We ran r2SCAN on tetragonal V8N (P42/mnm) and found that its rms atomic displacement of vanadium per Cartesian direction at 298 K is 0.067 Å and its rms atomic displacement of nitrogen per Cartesian direction at 298 K is 0.067 Å.
We ran r2SCAN on orthorhombic MoCu2O4 (Fddd) and found that its most intense Raman peak is 925 cm^-1, its area fraction of the most intense Raman line in per cent is 63, its scattering efficiency of the strongest Raman line is 7400 ×10⁻⁹ per cm per sr, its total Raman efficiency S_tot is 12000 ×10⁻⁹ per cm per sr and its mean ε∞ is 5.67.
When CuAu2F8 (P21/c) (at 300 K) is calculated with r2SCAN, the median group speed of heat-carrying modes in the direction of poorest heat conduction is 0.82 km/s and the median τph (heat carriers, lowest-κ direction) is 8.3 ps.
We ran r2SCAN on the Ge(3d) photoemission peak of stannite-type ZnCu2GeS4 (reference: germanium, in space group 227) and found that its core-level-to-VBM binding energy difference is 30.69 eV, its chemical shift of the core level is 1.33 eV, its ΔBE (initial-state contribution) is 1.19 eV and its final-state part of the XPS binding energy shift is 0.14 eV.
We ran r2SCAN on Sr2Sn (Pnma) and found that its mean ε∞ is 13.38.
We ran r2SCAN on orthorhombic Ga6Rh5 (Immm) and found that its maximum phonon energy is 32 meV.
We ran r2SCAN on Tb3Au3Sb4 (I-43d) and found that its vibrational free energy at 50 K is 18 meV/atom, its vibrational free energy at 100 K is 10 meV/atom, its vibrational free energy at 200 K is -19 meV/atom, its vibrational free energy at 298 K is -60 meV/atom, its vibrational free energy at 600 K is -231 meV/atom and its vibrational free energy at 1000 K is -517 meV/atom.
We ran r2SCAN on cubic ZnCd7Te8 (F-43m) (remark: signs depend on the cell's orientation) and found that its second harmonic generation (SHG) coefficient d14 is -67.0 pm/V.
When p-type carriers in α-(UO2)2(C2O4)(OH)2·2H2O is calculated with r²SCAN + SOC, the Seebeck coefficient S at room temperature and doping concentration 1e+18 cm⁻³ is 696 μV K⁻¹, the Seebeck coefficient S at room temperature and doping concentration 1e+19 cm⁻³ is 498 μV K⁻¹, the Seebeck coefficient S at room temperature and doping concentration 1e+20 cm⁻³ is 302 μV K⁻¹ and the Seebeck coefficient S at room temperature and doping concentration 1e+21 cm⁻³ is 119 μV K⁻¹.
We ran r²SCAN + SOC on electron transport in monoclinic ZnMgTe2 (Cm) and found that its (S²σ/τ)_max at room temperature is 5.9 ×10¹⁰ W/(m K² s), its (S²σ/τ)_max at T = 600 K is 23 ×10¹⁰ W/(m K² s) and its (S²σ/τ)_max at T = 900 K is 46 ×10¹⁰ W/(m K² s).
When triclinic SnPF7 (P1) is calculated with r²SCAN+rVV10 and r²SCAN, the maximum squared thickness-shear coupling factor is 12.2 %, the maximum e31,f of a clamped film is 0.81 C/m² and the maximum piezoelectric energy-harvesting figure of merit (FOM) is 4.9 GPa.
We ran r²SCAN+U on monoclinic BaCrP2O8 (C2/m) and found that its phonon band centre is 473 cm^-1, its Debye characteristic temperature from the first moment of the phonon spectrum is 908 K, its largest phonon band gap is 183 cm^-1, its zero-point vibrational energy is 88.0 meV/atom and its specific isochoric heat capacity cv at T = 298 K is 0.523 kJ/(kg K).